First-principles data

Within r2SCAN-D4/SMD//B3LYP-D4, wet-chemical Ge-Si bond oxidation in SiGe (Ge(SiH3)3-SiH3 cluster) by aqueous H2O2 containing HCl (3 additional explicit water molecules, 1 M preassociated etchant, single-step oxidation) (remark: this method missed its lab check; ωB97M-V's barriers for Ge and SiGe are far above those from measured etch rates) is found to have an overall free-energy barrier ΔG‡ (25 °C, largest climb from the reactants or any earlier minimum) of 86.2 kJ mol⁻¹ and a log10 of the Eyring rate constant per bond (s⁻¹) at 25 °C and 1 M preassociated etchant of -2.3.
the aqueous oxidation of the Si-Si bond of SiH(OH)-SiH2 in the ring SiH(OH)(SiH2)3 (a cluster model of amorphous silicon) by H2O2 (1 M etchant plus 3 more explicit water molecules, one-step oxidation channel, not the lowest channel identified) was studied in ωB97M-V/SMD//B3LYP-D4 (remark: this method missed its lab check), where its overall free-energy barrier ΔG‡ (25 °C, largest climb from the reactants or any earlier minimum) equals 81.2 kJ mol⁻¹.
Within PBE0-D3(BJ)/SMD//B3LYP-D4, Si–Ge bond oxidation by peracetic acid in water (Si(OH)3–Ge(SiH3)3 cluster model of SiGe) (3 additional explicit water molecules, 1 M etchant, stepwise oxidation) (remark: this method missed its lab check; ωB97M-V's barriers for Ge and SiGe are far above those from measured etch rates) is found to have an overall free-energy barrier ΔG‡ (25 °C, largest climb from the reactants or any earlier minimum) of 70.7 kJ mol⁻¹ and a common logarithm of the transition-state theory (TST) rate per bond per second in 1 molar etchant at 25 °C of 0.4.
Within PBE0-D3(BJ)/SMD//B3LYP-D4, the aqueous cleavage of the Si-H bond of SiH(SiH3)(OH)-H (a cluster model of silicon) by HF2⁻ (3 further explicit waters, etchant at 1 mol/L, associative path) (remark: this method missed its lab check) is found to have an overall free-energy barrier ΔG‡ (25 °C, largest climb from the reactants or any earlier minimum) of 58.0 kJ mol⁻¹ and a common logarithm of the transition-state theory (TST) rate per bond per second in 1 molar etchant at 25 °C of 2.6.